DFT results

| formula | space group | method | result |
|---|---|---|---|
| La3RhIn3Pb2 | P-62m | r²SCAN | ⟨V_Bader⟩(La) 24.8 Å3; ⟨V_Bader⟩(Rh) 24.4 Å3; ⟨V_Bader⟩(In) 25.9 Å3; ⟨V_Bader⟩(Pb) 36.2 Å3 |
| monoclinic K3 Na2 Np1 O6 | C2/m | r²SCAN | ⟨V_Bader⟩(K) 18.5 Å3; ⟨V_Bader⟩(Na) 8.5 Å3; ⟨V_Bader⟩(Np) 13.3 Å3; ⟨V_Bader⟩(O) 16.6 Å3 |
| RbKGa2F8 | I-4 | r²SCAN | ⟨V_Bader⟩(Rb) 24.6 Å3; ⟨V_Bader⟩(K) 19.4 Å3; ⟨V_Bader⟩(Ga) 8.2 Å3; ⟨V_Bader⟩(F) 16.9 Å3 |
| orthorhombic Bi1 La4 N1 Sb1 | Cmcm | r2SCAN+rVV10 | ⟨V_Bader⟩(La) 25.5 Å3; ⟨V_Bader⟩(Bi) 46.5 Å3; ⟨V_Bader⟩(Sb) 44.6 Å3; ⟨V_Bader⟩(N) 15.2 Å3 |
| triclinic C9H14O4S | P-1 | r2SCAN+rVV10 | ⟨V_Bader⟩(C) 8.8 Å3; ⟨V_Bader⟩(H) 6.2 Å3; ⟨V_Bader⟩(O) 16.5 Å3; ⟨V_Bader⟩(S) 5.3 Å3 |
| Ti2NiC | Cmcm | r²SCAN | ⟨V_Bader⟩(Ti) 9.2 Å3; ⟨V_Bader⟩(Ni) 16.6 Å3; ⟨V_Bader⟩(C) 13.4 Å3 |
| orthorhombic Ca3 Si1 | Pnma | r²SCAN | ⟨V_Bader⟩(Ca) 19.1 Å3; ⟨V_Bader⟩(Si) 55.1 Å3 |
| tetragonal Ca5 La1 | P4/mmm | r²SCAN | ⟨V_Bader⟩(Ca) 36.4 Å3; ⟨V_Bader⟩(La) 73.0 Å3 |
| KAmO2(CO3) | P63/mmc | r²SCAN | ⟨V_Bader⟩(K) 18.8 Å3; ⟨V_Bader⟩(Am) 15.3 Å3; ⟨V_Bader⟩(C) 3.0 Å3; ⟨V_Bader⟩(O) 14.9 Å3 |
| monoclinic Au3 Ba1 Sr5 | P2/m | r²SCAN | ⟨V_Bader⟩(Ba) 39.4 Å3; ⟨V_Bader⟩(Sr) 31.8 Å3; ⟨V_Bader⟩(Au) 62.5 Å3 |
| cubic Ba1 O1 Sr2 | Fd-3m | r2SCAN+rVV10 | ⟨V_Bader⟩(Ba) 74.9 Å3; ⟨V_Bader⟩(Sr) 36.9 Å3; ⟨V_Bader⟩(O) 22.5 Å3 |
| SrLa2YIr | P4/mmm | r²SCAN | ⟨V_Bader⟩(Sr) 29.7 Å3; ⟨V_Bader⟩(La) 37.2 Å3; ⟨V_Bader⟩(Y) 36.5 Å3; ⟨V_Bader⟩(Ir) 44.1 Å3 |
| orthorhombic Ni4 O12 P3 Rb1 | Pnnm | r2SCAN+U | ⟨V_Bader⟩(Rb) 24.6 Å3; ⟨V_Bader⟩(Ni) 9.5 Å3; ⟨V_Bader⟩(P) 2.8 Å3; ⟨V_Bader⟩(O) 14.0 Å3 |
| rhombohedral Cl6 K1 Mo1 Tl2 | R-3m | r2SCAN+U+rVV10 | ⟨V_Bader⟩(K) 21.1 Å3; ⟨V_Bader⟩(Tl) 32.6 Å3; ⟨V_Bader⟩(Mo) 13.7 Å3; ⟨V_Bader⟩(Cl) 30.1 Å3 |
| orthorhombic Sr2GaCmO5 | Fmmm | r²SCAN | ⟨V_Bader⟩(Sr) 15.9 Å3; ⟨V_Bader⟩(Ga) 8.6 Å3; ⟨V_Bader⟩(Cm) 16.8 Å3; ⟨V_Bader⟩(O) 14.1 Å3 |
| tetragonal Al2 Cu5 Ga1 | I4/mmm | r²SCAN | ⟨V_Bader⟩(Cu) 14.3 Å3; ⟨V_Bader⟩(Ga) 13.5 Å3; ⟨V_Bader⟩(Al) 7.4 Å3 |
| monoclinic In1 Np1 S6 Sr2 | P21/c | r2SCAN+rVV10 | ⟨V_Bader⟩(Sr) 18.8 Å3; ⟨V_Bader⟩(In) 14.9 Å3; ⟨V_Bader⟩(Np) 17.8 Å3; ⟨V_Bader⟩(S) 29.0 Å3 |
| triclinic C24H30Dy2O18P6 | P-1 | r2SCAN+rVV10 | ⟨V_Bader⟩(Dy) 13.8 Å3; ⟨V_Bader⟩(H) 5.5 Å3; ⟨V_Bader⟩(C) 10.6 Å3; ⟨V_Bader⟩(P) 3.5 Å3; ⟨V_Bader⟩(O) 18.0 Å3 |
| La2Rh4Ga3 | Cmce | r²SCAN | ⟨V_Bader⟩(La) 20.2 Å3; ⟨V_Bader⟩(Rh) 19.8 Å3; ⟨V_Bader⟩(Ga) 14.6 Å3 |
| tetragonal Am1 Ge1 Ni2 P1 | I4mm | r²SCAN | ⟨V_Bader⟩(Am) 19.5 Å3; ⟨V_Bader⟩(Ni) 12.3 Å3; ⟨V_Bader⟩(Ge) 16.5 Å3; ⟨V_Bader⟩(P) 16.9 Å3 |
| rhombohedral Cu9 La2 Y1 | R-3m | r²SCAN | ⟨V_Bader⟩(La) 21.1 Å3; ⟨V_Bader⟩(Y) 15.7 Å3; ⟨V_Bader⟩(Cu) 15.3 Å3 |
| tetragonal Ac2 Bi1 H1 O1 | I-4m2 | r²SCAN | ⟨V_Bader⟩(Ac) 25.3 Å3; ⟨V_Bader⟩(Bi) 46.1 Å3; ⟨V_Bader⟩(O) 15.6 Å3; ⟨V_Bader⟩(H) 9.9 Å3 |
| tetragonal Sc2 Sn1 Zr1 | P4/mmm | r²SCAN | ⟨V_Bader⟩(Sc) 14.4 Å3; ⟨V_Bader⟩(Zr) 25.7 Å3; ⟨V_Bader⟩(Sn) 36.6 Å3 |
| monoclinic Se6 Sn1 Te2 | C2/m | r2SCAN+rVV10 | ⟨V_Bader⟩(Sn) 17.1 Å3; ⟨V_Bader⟩(Te) 21.9 Å3; ⟨V_Bader⟩(Se) 30.9 Å3 |